First-principles data

| Formula | Space group | System | Functional | Remark | Result |
|---|---|---|---|---|---|
| La2Ni2I | P-6m2 | -2.25% biaxial strain parallel to (11-20), zero out-of-plane strain | DFT (PBEsol) | - | calculated band gap 0.00 eV |
| Cr3SnN | R-3m | -3% biaxial strain parallel to (11-20), zero out-of-plane strain | MS2 | - | density of states within about 0.4 eV of the Fermi level 0.729 states/eV per atom; largest spin moment on one atom 1.603 μB |
| MnAl3O6 | R3 | - | DFT (PBE) | - | density of states at the Fermi level 0.528 states/eV per atom; spin polarisation near the Fermi level 100 %; largest spin moment on one atom 3.570 μB |
| ordered W0.5Mo0.5O3 | Pmm2 | +1.5% uniaxial strain parallel to [001] | HSE06@PBE | - | calculated smallest direct gap 2.309 eV |
| MgZr2O5 | Cmcm | (001) plane strained biaxially by +0.75% | DFT (PBEsol) | - | electron effective mass 1.56 electron masses |
| LaScB2O6 | R-3 | -0.75% uniaxial strain along [11-20] | PBE0 | - | calculated smallest direct gap 7.502 eV |
| InGa3Al2N6 | Cm | (001) plane strained biaxially by -1.5% | DFT (PBE) | - | calculated band gap 2.09 eV |
| GeZrO4 | Pban | constrained to the HfZrO4 lattice | WC | - | calculated band gap 2.23 eV |
| ordered KCl0.75Br0.25 | R-3m | - | WC | - | hole mass (harmonic mean over directions) 2.127 m_e |
| β-quartz GeO2 | P6222 | - | PET-OMat-S (machine-learned potential) | - | lowest optical phonon at the zone centre (negative if imaginary) -148.0 cm⁻¹ |
| Cu2InN | Cmcm | - | DFT (PBE) | - | density 6.018 g/cm³; mean distance to the nearest neighbour 2.093 Å; lattice constant a 3.684 Å; lattice constant b 20.98 Å; lattice constant c 3.655 Å; mean distance from the Cu site to its 2 nearest neighbours 1.883 Å |
| Cs2AgAsBr6 | Fm-3m | - | HSE06@PBE | - | calculated band gap 1.42 eV |
| WMoS2Se2 | - | sheet, +3.2% uniaxial strain along a shortest lattice vector | rev-vdW-DF2 | - | ionization energy 5.67 eV |
| GeSc2Se2Te2 | Imm2 | - | WC | doubtful: the gap is so narrow that the bands may be inverted | electron effective mass 0.39 electron masses |
| Fe2CO | R-3m | - | AM05 | - | magnetic moment 0.97 μB per atom |
| GeSi5C6 | P31m | -0.5% biaxial strain in the (10-10) plane | GFN1-xTB (tight binding) | - | hole mass (harmonic mean over directions) 1.011 m_e; energy relative to the unstrained cell 0.804 meV/atom; mean in-plane stress, positive in tension -2.259 GPa |